Computed values

With hybrid DFT (HSE06), we obtain for IrNiGe (space group P4/nmm) a density of states within about 0.2 eV of the Fermi level of 0.607 states/eV per atom.
With LAK, we obtain for tetragonal BaPd₂P₄ (space group I4/mmm, no. 139) a density of states within about 0.2 eV of the Fermi level of 0.266 states/eV per atom.
With hybrid DFT (HSE06), we obtain for trigonal W₂HfSi₂C₅ (space group P3m1, no. 156) a density of states within about 0.2 eV of the Fermi level of 0.430 states/eV per atom.
Calculations on hexagonal AuAg₄In₃ (space group P6̄m2, no. 187) with hybrid DFT (HSE06) (remark: doubtful) yield a density of states within about 0.2 eV of the Fermi level of 0.350 states/eV per atom.
Calculations on MgSrRh4 (space group F-43m) with DFT (r2SCAN) yield a density of states within about 0.2 eV of the Fermi level of 1.026 states/eV per atom, a Drude plasma energy (mean over directions) of 4.829 eV and a resistivity times mean free path, ρλ (mean over directions) of 9.011 10⁻¹⁶ Ω m².
With hybrid DFT (HSE06), we obtain for monoclinic Sn₅Te (space group C2/m, no. 12) a density of states within about 0.2 eV of the Fermi level of 0.458 states/eV per atom.
With PBEsol+SOC, we obtain for RhPt3 (space group P4/mmm) a density of states within about 0.2 eV of the Fermi level of 1.766 states/eV per atom.
With DFT (LDA), we obtain for orthorhombic NiGa (space group Cmcm, no. 63) a density of states within about 0.2 eV of the Fermi level of 0.447 states/eV per atom and a mean Fermi velocity of 5.883 10⁵ m/s.
With DFT (LDA), we obtain for hexagonal NbIrLi (space group P6̄2m, no. 189) (in the NbIrZn lattice) (remark: doubtful) a density of states within about 0.2 eV of the Fermi level of 0.830 states/eV per atom.
With DFT (r2SCAN), we obtain for cubic Ti₂WZn (space group Fm3̄m, no. 225) a density of states within about 0.2 eV of the Fermi level of 0.870 states/eV per atom, a mean Fermi velocity of 3.261 10⁵ m/s, a Drude plasma energy (mean over directions) of 4.243 eV and a resistivity times mean free path, ρλ (mean over directions) of 9.567 10⁻¹⁶ Ω m².
With HISS, we obtain for cubic Nb₃CrC₄ (space group Pm3̄m, no. 221) a density of states within about 0.2 eV of the Fermi level of 0.223 states/eV per atom, a spin polarisation near the Fermi level of -26.53 % and a largest spin moment on one atom of 2.551 μB.
With PBEsol+SOC, we obtain for tetragonal CoCu₂SiSe₄ (space group I4̄2m, no. 121) (remark: not the ground state) a density of states within about 0.2 eV of the Fermi level of 0.449 states/eV per atom, a largest spin moment on one atom of 2.075 μB and a largest orbital moment on one atom, in size of 0.178 μB.
Calculations on tetragonal Nb₂CuGe (space group P4/mmm, no. 123) with rSCAN yield a density of states within about 0.2 eV of the Fermi level of 0.396 states/eV per atom and a mean Fermi velocity of 5.600 10⁵ m/s.
Calculations on trigonal NbSn₂S₂Se₄ (space group P3m1, no. 156) with rVV10 yield a density of states within about 0.2 eV of the Fermi level of 0.359 states/eV per atom.
Calculations on 1T-tantalum diselenide (-0.8% uniaxial deformation along [112̄0]) with LDA (VWN) yield a density of states within about 0.2 eV of the Fermi level of 0.526 states/eV per atom and a mean Fermi velocity of 5.201 10⁵ m/s.
Calculations on SrRuIrO6 (space group P312) with WC yield a density of states within about 0.2 eV of the Fermi level of 0.516 states/eV per atom, a spin polarisation near the Fermi level of 35.60 % and a largest spin moment on one atom of 0.732 μB.